Calculated properties

According to r2SCAN, the cubic Mg3Ru2 (2 1 1) surface [P4_132, no. 213] has a workfunction of 3.8 eV. According to r2SCAN, the tetragonal Ti5SnSb2 (1 1 2) surface [I4/mcm, no. 140] has a workfunction of 3.7 eV. At the r²SCAN+U level, the (11-2) surface of ZnCrF5 [C2/c] shows a surface energy of 0.6 J m-2. According to r2SCAN, monoclinic BaSi7N10 [Pc, no. 7] has a shear modulus of 112 GPa and a modulus of elasticity of 278 GPa.